Simulation summary

* GaLu3Zn2 [P4/mmm], using the Y3Zn2Ga cell parameters: DFT (r2SCAN) density of states within about 0.2 eV of the Fermi level 0.627 states/eV per atom, Drude plasma energy (mean over directions) 4.402 eV, Drude plasma energy (in the basal plane) 4.500 eV, Drude plasma energy (along c) 4.197 eV, resistivity times mean free path, ρλ (mean over directions) 14.09 10⁻¹⁶ Ω m², resistivity times mean free path, ρλ (in the basal plane) 13.42 10⁻¹⁶ Ω m²